Computed values

According to rev-vdW-DF2, solid Ga(dmap)2(Me) (molecular crystal in the P-1 structure, primitive cell of 2 formula units) has a closest intermolecular Ga···C contact of 4.27 Å.

According to rev-vdW-DF2, solid Ga2(C4H10N2O2)(Me)4 (C4H10N2O2 has SMILES CN([O-])CCN(C)[O-]) (molecular crystal, space group Pbcn, 4 formula units per primitive cell) has a closest intermolecular Ga···C contact of 4.24 Å.